Calculated properties

hcp Ni (P63/mmc), no spin
functional: r2SCAN
remark: doubtful: it includes the strain energy of another functional's geometry
relative energy E_rel (FM-initialized state taken as zero): 108.7 meV per Ni atom